First-principles data

TM run on ZrO2 [P42/nmc], +3% uniaxial strain along [100], other dimensions held finished: E(ε) − E(0) = 10.50 meV/atom, uniaxial tensile stress (negative in compression) = 10.03 GPa